Simulation summary

(101) surface of α-cristobalite SiO₂ with 4.9 Q³ silanols/nm², band of the O-H stretch of weakly hydrogen-bonded OH bonded to Si (the higher in wavenumber of 2 such; 2 modes per cell) at the reacting site before the step O-SiMe3* + HfCl4 → O-HfCl3* + SiMe3Cl (earlier: SiMe3(NMe2) binds at O-H and loses NMe2 as HNMe2), 1.6 nm² supercell by rev-vdW-DF2 → mean length of the bonds involved in the stretch 0.977 Å